We ran transition-state theory on HSE06-D3(BJ)//r2SCAN+rVV10 on the reaction O-H* + HfCl4 → O-HfCl3* + HCl at a full inhibitor layer of 2,2,6,6-tetramethyl-3,5-heptanedione (enol) (bound by Hthd + OH* → C11H19O2* + H2O; 1.4 per nm²) on amorphous SiO2 surface bearing 4.1 OH groups per nm² (1.45 nm² cell, gas at 10 Pa) (remark: not checked against measurements; a higher saddle may lie on the way; an unconfirmed saddle; one patch of a glass that a learned potential made; the reference layer relaxed to a lower form; the slab has a lower form; with estimated vibrations) and found that its Arrhenius activation energy referenced to the adsorbed state at 250 °C is 0.68 eV, its log10(k/s⁻¹) from the adsorbed state at 250 °C is 6.5, its log10 of the reverse rate constant in s⁻¹ at 250 °C is 10.6 and its log10 of the fraction of impinging molecules that react at 250 °C is -1.4.